formula  space group  functional  result
Ca₂MnPaO₆  P2₁/c, no. 14  HSE06 hybrid DFT  largest sphere-integrated Mn moment magnitude 3.33 μB
RbKF₆  C2/m, no. 12  HSE06 hybrid DFT  largest sphere-integrated F moment magnitude 0.57 μB